First-principles data

betaII-lithium manganese silicate, neutral O-site vacancy (site 3 of 3), 32 atoms per supercell | HSE06 | largest shift of a host atom 0.195 Å
hexagonal ordered CaCuAs0.5Sb0.5 [P-6m2, no. 187], neutral H interstitial, 24 atoms per supercell | r2SCAN | largest shift of a host atom 0.276 Å
MnPt5P [P4/mmm], neutral P interstitial, 28-atom cell | r2SCAN | largest shift of a host atom 0.285 Å
Hf2MoGa5 [I4/mmm], neutral N interstitial, 32-atom cell | r2SCAN | largest shift of a host atom 0.154 Å
orthorhombic Rb2As3 [Fmmm, no. 69], neutral As self-interstitial, 30 atoms per supercell | r2SCAN | largest shift of a host atom 0.693 Å
rhombohedral AlCuF6 [R-3, no. 148], neutral H interstitial, 32 atoms per supercell | r2SCAN | largest shift of a host atom 0.258 Å
α-tungsten diphosphide, neutral C interstitial, 36 atoms per supercell | r2SCAN | largest shift of a host atom 0.689 Å
monoclinic ordered GaTe0.375Se0.625 [Cm, no. 8], neutral Cu interstitial, 32 atoms per supercell | r2SCAN+D3(BJ) | largest shift of a host atom 0.140 Å
monoclinic CuNaRbAs [P2_1/m, no. 11], neutral As-site vacancy, 32 atoms per supercell | r2SCAN | largest shift of a host atom 0.257 Å
tetragonal AlNi8 [I4/mmm, no. 139], neutral N interstitial, 27 atoms per supercell | r2SCAN | largest shift of a host atom 0.154 Å
monoclinic BiCdS2Cl [C2/m, no. 12], neutral Cl self-interstitial, 30 atoms per supercell | r2SCAN | largest shift of a host atom 2.341 Å
trigonal AlCuPdY3Mg3 [P3, no. 143], neutral Mg self-interstitial, 27 atoms per supercell | r2SCAN | largest shift of a host atom 2.517 Å
trigonal Hf2Sc7 [P-31m, no. 162], neutral H interstitial, 27 atoms per supercell | r2SCAN | largest shift of a host atom 0.025 Å
monoclinic Hf5TiC5N [P2/m, no. 10], neutral H interstitial, 24 atoms per supercell | r2SCAN | largest shift of a host atom 0.145 Å
tetragonal Ba5Ge2Bi [I4/mcm, no. 140], neutral Ge self-interstitial, 32 atoms per supercell | r2SCAN | largest shift of a host atom 0.869 Å
La3ScSn12 [P4/mmm], neutral C interstitial, 32-atom cell | r2SCAN | largest shift of a host atom 0.170 Å
tetragonal CdCs3Cl5 [I4/mcm, no. 140], neutral Cs self-interstitial, 36 atoms per supercell | r2SCAN | largest shift of a host atom 1.598 Å
monoclinic Ti5NaSe8 [C2/m, no. 12], neutral Na self-interstitial, 28 atoms per supercell | r2SCAN | largest shift of a host atom 1.414 Å
Pb3Sn3SSe5 [P3m1], neutral Sn vacancy (site 1 of 3), 36-atom cell | r2SCAN (remark: doubtful: the cells may differ in a second way, such as a distortion that only some of them made, so their differences needn't come from the stated change) | largest shift of a host atom 0.298 Å
tetragonal Sn3AlLa12 [P4/mmm, no. 123], neutral Ne interstitial, 32 atoms per supercell | r2SCAN | largest shift of a host atom 1.089 Å
trigonal Ni2CoHf2Si4 [P3m1, no. 156], neutral Si self-interstitial, 36 atoms per supercell | r2SCAN | largest shift of a host atom 0.349 Å
rhombohedral Mo6KS8 [R-3, no. 148], neutral H interstitial, 30 atoms per supercell | r2SCAN | largest shift of a host atom 0.031 Å
rhombohedral ordered BaMg1.5Zn0.5 [R-3m, no. 166], neutral O interstitial, 24 atoms per supercell | r2SCAN | largest shift of a host atom 0.653 Å
cubic Pt3Ir [Pm-3m, no. 221], neutral H interstitial, 32 atoms per supercell | r2SCAN | largest shift of a host atom 0.066 Å
cubic WScF6 [Fm-3m, no. 225], neutral H interstitial, 32 atoms per supercell | r2SCAN | largest shift of a host atom 0.163 Å
trigonal Pt4HfS2Se8 [P-3m1, no. 164], neutral Li interstitial, 45 atoms per supercell | r2SCAN+D3(BJ) | largest shift of a host atom 0.203 Å
Sr2CaNbO6 [P21/c], neutral O vacancy (site 1 of 3), 40-atom cell | r2SCAN | largest shift of a host atom 0.414 Å
rhombohedral AlGa6As6Sb [R3m, no. 160], neutral Sb self-interstitial, 42 atoms per supercell | PBEsol | largest shift of a host atom 2.225 Å
CaRh2O6 [P-31m], neutral Rh interstitial, 27-atom cell | r2SCAN | largest shift of a host atom 0.203 Å
tetragonal U3Si2C2 [I4/mmm, no. 139], neutral H interstitial, 35 atoms per supercell | PBEsol | largest shift of a host atom 0.085 Å
BaInCrF6 [P3m1], neutral In interstitial, 54-atom cell | r2SCAN | largest shift of a host atom 1.404 Å
orthorhombic Al2NP [Pmn2_1, no. 31], neutral H interstitial, 32 atoms per supercell | r2SCAN | largest shift of a host atom 0.226 Å